Simulation summary

1. Zn₂Sn₂GeO₈ (space group C2/m): LDA electron band mass 0.23 m0
2. C₄H₂₀Cl₆Ir₂O₆ (space group P1̄), +1.6% equibiaxial strain in (001), other strain components zero: r2SCAN+D3(BJ)-ATM (remark: doubtful) electron band mass 4.14 m0